Simulation summary

crystal  case  method  remark  isotropic hyperfine constant a_iso of ¹³⁹La [MHz]  ¹³⁹La dipolar hyperfine term A_dip (A∥ = A_iso + 2A_dip) [MHz]
hexagonal lanthanum sesquioxide  Cu_La, charge +1, spin 1/2, about C1 symmetry, nucleus: La with 7 O at 2.33 to 2.78 Å, 2.78 Å from the atom with the most spin  r²SCAN on HSE06 geometries  a lower, rearranged state exists; the isotropic part lacks core polarization  -13.2  -1.19